Simulation summary

We ran HSE06 on Ge on Si's site next to a vacancy of C in 4H-SiC [P63mc] (in its lowest form at each charge) (remark: it may have changed its form; not checked against measurements) and found that its (+2/+1) charge transition level above the VBM at -2% biaxial strain in the (001) plane is 1.444 eV. We ran HSE06 on a Zr_Ga-Ca_Ga pair in β-Ga₂O₃ [#12] (minimum-energy configuration at every charge state) (remark: the supercell may bias an open shell's anisotropy; it may have changed its form; not checked against measurements) and found that its (+1/0) charge transition level above the VBM at -2% biaxial strain in the (001) plane is 0.529 eV.